1. Rh₂Mg (Fd3̄m), In_Mg, substitution level 1/8: HSE06 density of states N(E) averaged over approximately E_F ± 0.4 eV 0.564 states/eV per atom
2. Nb₁₀Si₆C (P3̄1m), neutral V_Nb (site 2 of 3), 34-atom supercell: r2SCAN density of states N(E) averaged over approximately E_F ± 0.4 eV 0.436 states/eV per atom
3. SnCo₈Ta₃ (R3m): PBEsol density of states N(E) averaged over approximately E_F ± 0.4 eV 1.347 states/eV per atom, spin polarisation near the Fermi level -17.10 %, largest single-site spin moment (m_max) 0.417 μ_B
4. B20 nickel monosilicide, Bi_Ni, substitution level 1/16: HSE12s (remark: doubtful: the average over energy may be far from the value at the Fermi level itself, and can even change the other way) density of states N(E) averaged over approximately E_F ± 0.4 eV 0.286 states/eV per atom
5. Sr2PtZn7 (P-4m2): PBEsol density of states N(E) averaged over approximately E_F ± 0.4 eV 0.457 states/eV per atom
6. Mg₄Co (Pm3̄m): HSE06 density of states N(E) averaged over approximately E_F ± 0.4 eV 0.433 states/eV per atom, highest Γ-point phonon frequency of the simulation cell 387.2 cm-1
7. Mo6SnSe8 (R-3), neutral Se vacancy (3-fold site), 30-atom cell: GFN1-xTB (tight binding) density of states N(E) averaged over approximately E_F ± 0.4 eV 0.943 states/eV per atom
8. Ge₂Si₃C₃ (Pm), Al_C (site 1 of 3), substitution level 1/12: GFN1-xTB (tight binding) density of states N(E) averaged over approximately E_F ± 0.4 eV 0.097 states/eV per atom
9. HfNb2VO8 (Cmmm), Cl substituting for O (next to 1 Hf and 2 Nb), 1 in 16: mBEEF density of states N(E) averaged over approximately E_F ± 0.4 eV 0.206 states/eV per atom, spin polarisation near the Fermi level 93.50 %, total spin magnetic moment of the cell 5 μ_B, largest single-site spin moment (m_max) 2.224 μ_B
10. Co₅MoTi₆ (C2/m), Ir_Co (site 2 of 3), substitution level 1/15: r2SCAN (remark: doubtful: the cells may be in different spin or electronic states, so their differences needn't come from the stated change) density of states N(E) averaged over approximately E_F ± 0.4 eV 0.568 states/eV per atom, total spin magnetic moment of the cell 8.827 μ_B
11. CuCo₆Ti₅ (C2/m), neutral V_Co (13-fold site), 24-atom supercell: r2SCAN density of states N(E) averaged over approximately E_F ± 0.4 eV 0.758 states/eV per atom
12. AlAgPtY₃Mg₃ (P6̄): BEEF-vdW density of states N(E) averaged over approximately E_F ± 0.4 eV 0.705 states/eV per atom
13. AlCu₃Ti₂ (P6₃/mmc), neutral V_Al, 36-atom supercell: r2SCAN+D3(BJ)-ATM density of states N(E) averaged over approximately E_F ± 0.4 eV 0.667 states/eV per atom, spin polarisation near the Fermi level 15.29 %, largest single-site spin moment (m_max) 1.234 μ_B
14. L12 Ni₃Ge (Pm3̄m), Li_Ge, substitution level 1/8: PBEsol density of states N(E) averaged over approximately E_F ± 0.4 eV 0.865 states/eV per atom, spin polarisation near the Fermi level -7.74 %, total spin magnetic moment of the cell 1.606 μ_B, largest single-site spin moment (m_max) 0.082 μ_B
15. Sn₄In₂CuAu (P3m1), neutral Sn_Cu, 32-atom supercell: HSE06 density of states N(E) averaged over approximately E_F ± 0.4 eV 0.360 states/eV per atom
16. AuNi₄Hf (F4̄3m), neutral V_Ni, 24-atom supercell: N12 density of states N(E) averaged over approximately E_F ± 0.4 eV 0.823 states/eV per atom